Computed values

Formula & Symmetry & Method & Density of states within about 0.4 eV of the Fermi level [states/eV per atom] & Shear modulus (Hill average) [GPa] & Young's modulus (Hill average) [GPa] & Highest zone-centre vibration of the computed cell [cm⁻¹] & Poisson's ratio (Hill average) & Longitudinal speed of sound in a polycrystal [km/s] \\
\hline
ordered In₃AsSe₁.₅S₀.₅ & C2 & PBEsol & 0.276 & 31.61 & 81.70 & 183.8 & 0.292 & 4.035 \\